With transition-state theory on optB88-vdW//r²SCAN+rVV10, we obtain for the reaction triazole → C2H2N3* + H* (by N-H scission, opening one of the surface's Si-N bonds; triazole = 1,2,4-triazole) on amorphous Si3N4 with 4.3×10¹⁴ cm⁻² NH2 and 4.3×10¹⁴ cm⁻² NH (1.16 nm² slab cell, gas phase at 10 Pa) (remark: r2SCAN+rVV10 missed its lab check on sticking probabilities; a lower path may exist; an unconfirmed saddle; its edge-sharing tetrahedra may be unusually reactive; one patch of a glass that a learned potential made; the product can fall back, so it assumes a further step that takes 1 s; the slab has a lower form; with estimated vibrations) a log10 of the site-normalized net reaction rate in s⁻¹ at 150 °C, with competing channels neglected of -2.6, a log10 of the site-normalized net reaction rate in s⁻¹ at 250 °C, with competing channels neglected of -4.6, a log10 of the site-normalized net reaction rate in s⁻¹ at 350 °C, with competing channels neglected of -6.1 and a log10 of the site-normalized net reaction rate in s⁻¹ at 450 °C, with competing channels neglected of -7.1.
Calculations on the reaction BuCCH → C6H9* + H* (by C-H scission, opening one of the surface's Si-O bonds; BuCCH = 1-hexyne) on methylated amorphous SiO2 (a model of SiOCH), with 2.8 Si-CH3 and 1.4 OH per nm² (1.45 nm² cell, gas at 10 Pa) with transition-state theory on ωB97M-V//r²SCAN+rVV10 (remark: r2SCAN+rVV10 missed its lab check on sticking probabilities; one patch of a glass that a learned potential made; the product can fall back, so it assumes a further step that takes 1 s; the slab may have a lower form; with estimated vibrations) yield a log10 of the site-normalized net reaction rate in s⁻¹ at 150 °C, with competing channels neglected of -22.6, a log10 of the site-normalized net reaction rate in s⁻¹ at 250 °C, with competing channels neglected of -18.5, a log10 of the site-normalized net reaction rate in s⁻¹ at 350 °C, with competing channels neglected of -15.7 and a log10 of the site-normalized net reaction rate in s⁻¹ at 450 °C, with competing channels neglected of -13.8.
With transition-state theory on r²SCAN+rVV10, we obtain for the reaction Hf(OtBu)4 → C16H35HfO4* + H* (by C-H scission; Hf(OtBu)4 = tetrakis(tert-butoxo)hafnium) at a full inhibitor layer of acetylacetone (enol) (bound by Hacac → C5H7O2* + ½ H2; 2.7 per nm²), less one molecule per cell, on clean W(110) surface (1.48 nm² slab cell, gas phase at 10 Pa) (remark: not checked against measurements; assumes that the H is carried off; with estimated vibrations) a log10 of the site-normalized net reaction rate in s⁻¹ at 150 °C, with competing channels neglected of 0.0, a log10 of the site-normalized net reaction rate in s⁻¹ at 250 °C, with competing channels neglected of -1.4 and a log10 of the site-normalized net reaction rate in s⁻¹ at 350 °C, with competing channels neglected of -2.3.
With transition-state theory on HSE06-D3(BJ)//r²SCAN+rVV10, we obtain for the reaction Ru(tmm)(CO)3 → Ru(tmm)(CO)2* + CO (Ru(tmm)(CO)3 = tricarbonyl(trimethylenemethane)ruthenium) at a full inhibitor layer of butanethiol (bound by BuSH + OH* → C4H9S* + H2O; 5.2 per nm²) on amorphous InGaZnO4 with 6.9 OH per 100 Å² of surface (1.16 nm² slab cell, gas phase at 10 Pa) (remark: not checked against measurements; from a constrained structure, not a true saddle; one patch of a glass that a learned potential made; the final products' energy is unknown; the slab has a lower form; with estimated vibrations) a log10 of the site-normalized net reaction rate in s⁻¹ at 150 °C, with competing channels neglected of -68.4, a log10 of the site-normalized net reaction rate in s⁻¹ at 250 °C, with competing channels neglected of -55.4 and a log10 of the site-normalized net reaction rate in s⁻¹ at 350 °C, with competing channels neglected of -46.6.
With transition-state theory on optB88-vdW//r²SCAN+rVV10, we obtain for the reaction Mo(CO)6 → Mo(CO)5* + CO on amorphous TiO2 with 4.1 OH per 100 Å² of surface (1.46 nm² slab cell, gas phase at 10 Pa) (remark: r2SCAN+rVV10 missed its lab check on sticking probabilities; one patch of a glass that a learned potential made) a log10 of the site-normalized net reaction rate in s⁻¹ at 150 °C, with competing channels neglected of -6.9, a log10 of the site-normalized net reaction rate in s⁻¹ at 250 °C, with competing channels neglected of -5.6, a log10 of the site-normalized net reaction rate in s⁻¹ at 350 °C, with competing channels neglected of -4.7 and a log10 of the site-normalized net reaction rate in s⁻¹ at 450 °C, with competing channels neglected of -4.1.
Calculations on the reaction [C4H9S]* + MoO2Cl2 → Cl* + [C4H9S]MoO2Cl at a full inhibitor layer of butanethiol (bound by BuSH + OH* → C4H9S* + H2O; 3.1 per nm²) on amorphous Ta2O5 with 4.7 OH per 100 Å² of surface (1.27 nm² slab cell, gas phase at 10 Pa) with transition-state theory on ωB97M-V//r²SCAN+rVV10 (remark: not checked against measurements; an unconfirmed saddle; one patch of a glass that a learned potential made; the slab has a lower form; with estimated vibrations) yield a log10 of the site-normalized net reaction rate in s⁻¹ at 250 °C, with competing channels neglected of 2.1, a log10 of the site-normalized net reaction rate in s⁻¹ at 400 °C, with competing channels neglected of 1.3 and a log10 of the site-normalized net reaction rate in s⁻¹ at 550 °C, with competing channels neglected of 0.7.
Calculations on the reaction O-H* + Hf(NMe2)4 → O-Hf(NMe2)3* + HNMe2 (Hf(NMe2)4 = tetrakis(dimethylamido)hafnium) at a full inhibitor layer of butylphosphonic acid (bound by BuPO3H2 + OH* → PC4H10O3* + H2O; 5.4 per nm²), less one molecule per cell, on amorphous Al2O3 with 7.2 OH per 100 Å² of surface (1.11 nm² slab cell, gas phase at 10 Pa) with transition-state theory on rev-vdW-DF2//r²SCAN+rVV10 (remark: not checked against measurements; from a constrained structure, not a true saddle; one patch of a glass that a learned potential made; the final products' energy is unknown; the reference layer relaxed to a lower form; the slab has a lower form; with estimated vibrations) yield a log10 of the site-normalized net reaction rate in s⁻¹ at 150 °C, with competing channels neglected of -70.9, a log10 of the site-normalized net reaction rate in s⁻¹ at 250 °C, with competing channels neglected of -58.4 and a log10 of the site-normalized net reaction rate in s⁻¹ at 350 °C, with competing channels neglected of -49.9.
Calculations on the reaction O-H* + IMe → O* and (IMe·H)* (IMe = 1,3-dimethylimidazol-2-ylidene) on amorphous HfO2 with 6.7 OH per 100 Å² of surface (1.19 nm² slab cell, gas phase at 10 Pa) with transition-state theory on HSE06-D3(BJ)//r²SCAN+rVV10 (remark: r2SCAN+rVV10 missed its lab check on sticking probabilities; no saddle was found; one patch of a glass that a learned potential made; the product can fall back, so it assumes a further step that takes 1 s) yield a log10 of the site-normalized net reaction rate in s⁻¹ at 150 °C, with competing channels neglected of -3.1, a log10 of the site-normalized net reaction rate in s⁻¹ at 250 °C, with competing channels neglected of -2.4, a log10 of the site-normalized net reaction rate in s⁻¹ at 350 °C, with competing channels neglected of -2.3 and a log10 of the site-normalized net reaction rate in s⁻¹ at 450 °C, with competing channels neglected of -3.5.
With transition-state theory on optB88-vdW//r²SCAN+rVV10, we obtain for the reaction RuCp2 → C10H9Ru* + H* (by C-H scission, on the surface's metal atoms; RuCp2 = bis(cyclopentadienyl)ruthenium) at a full inhibitor layer of pyridine (bound by pyridine → C5H4N* + ½ H2; 4.5 per nm²) on bare TiN(100) (1.78 nm² cell, gas at 10 Pa) (remark: not checked against measurements; from a constrained structure, not a true saddle; other bonds change too; the final products' energy is unknown; with estimated vibrations) a log10 of the site-normalized net reaction rate in s⁻¹ at 150 °C, with competing channels neglected of -46.3, a log10 of the site-normalized net reaction rate in s⁻¹ at 250 °C, with competing channels neglected of -37.4 and a log10 of the site-normalized net reaction rate in s⁻¹ at 350 °C, with competing channels neglected of -31.3.
With transition-state theory on r²SCAN+rVV10, we obtain for the reaction [C5H7O2]* + Ru(tmm)(CO)3 → [C5H7O2]Ru(tmm)(CO)2* + CO (Ru(tmm)(CO)3 = tricarbonyl(trimethylenemethane)ruthenium) at a full inhibitor layer of acetylacetone (enol) (bound by Hacac → C5H7O2* + ½ H2; 2.7 per nm²) on clean Co(0001) surface (1.47 nm² slab cell, gas phase at 10 Pa) (remark: not checked against measurements; an unconfirmed saddle; the separated products may be too high; with estimated vibrations) a log10 of the site-normalized net reaction rate in s⁻¹ at 150 °C, with competing channels neglected of -19.5, a log10 of the site-normalized net reaction rate in s⁻¹ at 250 °C, with competing channels neglected of -16.0 and a log10 of the site-normalized net reaction rate in s⁻¹ at 350 °C, with competing channels neglected of -13.6.
Calculations on the reaction [C5H14NSi]* + Hf(NEtMe)4 → NEtMe* + [C5H14NSi]Hf(NEtMe)3* (Hf(NEtMe)4 = tetrakis(ethylmethylamido)hafnium) at a full inhibitor layer of (dimethylamino)trimethylsilane (bound by SiMe3(NMe2) → SiC5H14N* + ½ H2; 1.9 per nm²) on clean Ru(0001) surface (1.57 nm² slab cell, gas phase at 10 Pa) with transition-state theory on r²SCAN+rVV10 (remark: not checked against measurements; from a constrained structure, not a true saddle; with estimated vibrations) yield a log10 of the site-normalized net reaction rate in s⁻¹ at 150 °C, with competing channels neglected of -30.5, a log10 of the site-normalized net reaction rate in s⁻¹ at 250 °C, with competing channels neglected of -26.0 and a log10 of the site-normalized net reaction rate in s⁻¹ at 350 °C, with competing channels neglected of -22.9.
With transition-state theory on optB88-vdW//r²SCAN+rVV10, we obtain for the reaction [C6H13S]* + HfCl4 → Cl* + [C6H13S]HfCl3 at a full inhibitor layer of hexanethiol (bound by HexSH → C6H13S* + ½ H2; 6.1 per nm²), less one molecule per cell, on bare Cu(111) (1.48 nm² cell, gas at 10 Pa) (remark: not checked against measurements; from a constrained structure, not a true saddle; the products lie above the transition state; the top may be a constrained point on the way into the layer; with estimated vibrations) a log10 of the site-normalized net reaction rate in s⁻¹ at 150 °C, with competing channels neglected of -10.1, a log10 of the site-normalized net reaction rate in s⁻¹ at 250 °C, with competing channels neglected of -7.4 and a log10 of the site-normalized net reaction rate in s⁻¹ at 350 °C, with competing channels neglected of -6.2.
Calculations on the reaction Hf(NMe2)4 → HfC8H24N4(H2)* (in which the surface's O-H bond parts, with what it took from the surface in brackets; Hf(NMe2)4 = tetrakis(dimethylamido)hafnium) at a full inhibitor layer of trimethoxy(propyl)silane (bound by Si(nPr)(OMe)3 + H* → SiC5H13O2* + CH4O; 2.0 per nm²), less one molecule per cell, on amorphous WO3 surface bearing 4.1 OH groups per square nanometer, a model of the native oxide on W metal (1.46 nm² slab cell, gas phase at 10 Pa) with transition-state theory on r²SCAN+rVV10 (remark: not checked against measurements; from a constrained structure, not a true saddle; one patch of a glass that a learned potential made; the final products' energy is unknown; with estimated vibrations) yield a log10 of the site-normalized net reaction rate in s⁻¹ at 150 °C, with competing channels neglected of -38.0, a log10 of the site-normalized net reaction rate in s⁻¹ at 250 °C, with competing channels neglected of -31.8 and a log10 of the site-normalized net reaction rate in s⁻¹ at 350 °C, with competing channels neglected of -27.6.
Calculations on the reaction Ru(EtCp)(NC4H4) → C11H12NRu* + H* (by C-H scission; Ru(EtCp)(NC4H4) = (ethylcyclopentadienyl)(pyrrolyl)ruthenium) on clean Mo(110) surface (1.12 nm² slab cell, gas phase at 10 Pa) with transition-state theory on r²SCAN+rVV10 (remark: this method missed its lab check on sticking probabilities; the adsorbed molecule has a nearly broken bond; with estimated vibrations) yield a log10 of the site-normalized net reaction rate in s⁻¹ at 150 °C, with competing channels neglected of 4.2, a log10 of the site-normalized net reaction rate in s⁻¹ at 250 °C, with competing channels neglected of 4.2, a log10 of the site-normalized net reaction rate in s⁻¹ at 350 °C, with competing channels neglected of 4.1 and a log10 of the site-normalized net reaction rate in s⁻¹ at 450 °C, with competing channels neglected of 4.1.
With transition-state theory on HSE06-D3(BJ)//r²SCAN+rVV10, we obtain for the reaction O-H* + HfCl4 → O-HfCl3* + HCl at a full inhibitor layer of butanal (bound by butanal + H* → C4H9O*; 3.0 per nm²), less one molecule per cell, on hydroxylated m-ZrO2(-111) with 4.5 bridging OH/nm² (1.33 nm² slab cell, gas phase at 10 Pa) (remark: not checked against measurements; from a constrained structure, not a true saddle; the true top may be higher; with estimated vibrations) a log10 of the site-normalized net reaction rate in s⁻¹ at 150 °C, with competing channels neglected of 0.6, a log10 of the site-normalized net reaction rate in s⁻¹ at 250 °C, with competing channels neglected of 3.4 and a log10 of the site-normalized net reaction rate in s⁻¹ at 350 °C, with competing channels neglected of 4.1.